compound & space group & case & functional & remark & ω_max(Γ) [cm-1] \\
\hline
GaAl3As4 & Amm2 & +1.2% biaxial strain in the (100) plane & PET-MAD-S 1.6 (machine-learned potential) & without LO-TO splitting & 373 \\